DFT results

Compound & Symmetry & Case & Method & Remark & Result \\
\hline
rutile SnO2 & P42/mnm & interstitial O, net spin 1 μB at charge +1 and 0 μB at charge 0 & DFT-HSE06 & the carrier changes its orbital on the way; from an extrapolated curve; such barriers missed their lab check, and real ones can be far lower & classical activation energy for hole capture at charge 0, from the CC diagram 0.06 eV \\
aluminum nitride (AlN) & - & substitutional Os on the Al site (OsAl), net magnetization 1 μB (q = +2), 0 μB (q = +1) & HISS & from an extrapolated curve; such barriers missed their lab check, and real ones can be far lower & classical activation energy for hole capture at charge +1, from the CC diagram 0.36 eV \\
IGZO (InGaZnO$_4$) & P2/m, no. 10 & substitutional W on the In site complexed with Zn on the Ga site (WIn–ZnGa), ordered-cation cell, In site, coordination number 6 (O), d$_{avg}$ = 2.19 Å, M = 0 μB (q = +2), M = 1 μB (q = +1) & DFT-r2SCAN & from an extrapolated curve; such barriers missed their lab check, and real ones can be far lower & classical electron-capture energy barrier from the crossing of the configuration-coordinate curves, initial charge +2 0.20 eV; Marcus electron-capture barrier, q = +2 0.14 eV; Marcus activation energy for hole capture by the defect in charge state +1 0.11 eV \\
ordered Hf$_{0.5}$Zr$_{0.5}$O$_2$ & Pc, no. 7 & substitutional Ta on the Hf site (TaHf), net magnetization 1 μB (q = -2), 0 μB (q = -3) & HISS & one charge is never the lowest (negative U); a lower electronic state was found; such barriers missed their lab check, and real ones can be far lower & classical electron-capture energy barrier from the crossing of the configuration-coordinate curves, initial charge -2 0.21 eV; Marcus electron-capture barrier, q = -2 0.08 eV \\